Simulation summary

formula, symmetry, system, theory, remark, result, measured
NNbRu, P3m1, -, MACE-MPA-0 (machine-learned potential), doubtful: it relaxed to a cell whose proportions differ from the given one's by over 8%, heat of formation -0.21 eV per atom, -
Ba2NbO6Sc, P4/mmm, +0.8% equibiaxial strain in (001), PBE, -, ΔE vs. the undeformed cell 1.760 meV atom⁻¹; mean in-plane normal stress in the tension-positive convention 2.430 GPa, -
thiospinel Fe2NiS4, -, -, PET-OMat-S (machine-learned potential), -, heat of formation -0.44 eV per atom, -
La2Y2Lu2O9, P3m1, -2.4% uniaxial strain along [0001], PBE, doubtful, conduction-band effective mass 1.49 mₑ, -
Ni2PtSi4Ti, Pm, under 10 GPa, WC, "doubtful: the average over energy may be far from the value at the Fermi level itself, and can even change the other way", DOS near EF (about ±0.2 eV) 0.534 states/eV per atom, -
monoclinic hafnium molybdate, C2/c, -2% equibiaxial strain in (001), SevenNet-0 (machine-learned potential), -, ΔE vs. the undeformed cell 5.903 meV atom⁻¹; mean in-plane normal stress in the tension-positive convention -3.635 GPa, -
w-boron nitride, P63mc, -, SevenNet-l3i5 (machine-learned potential), -, B0 380 GPa, "bulk modulus = 400 GPa (wurtzite, 300 K)"
ClMgNiP, I-4m2, -, WC, -, DOS near EF (about ±0.2 eV) 0.737 states/eV per atom, -
C8PbSi7, Pm, -, PET-OMAD-S+D3(BJ) (machine-learned potential), -, B0 201 GPa, -
Fe3Ni3Pt2, Pmmm, +1% equibiaxial strain in (010), PBEsol, -, DOS near EF (about ±0.2 eV) 0.713 states/eV per atom; spin polarization around the Fermi energy -44.63 %; maximum site-projected spin moment 2.868 Bohr magnetons; ΔE vs. the undeformed cell 2.167 meV atom⁻¹; mean in-plane normal stress in the tension-positive convention 2.823 GPa, -
GeO4Sn, Cmmm, [100] axis strained uniaxially by +1.5%, PBEsol, -, "ΔE vs. the undeformed cell 2.355 meV atom⁻¹; σ (uniaxial, tension positive) 4.963 GPa", -
HfTiGe2O8, I-42m, -, MACE-MPA-0 (machine-learned potential), -, heat of formation -2.44 eV per atom, -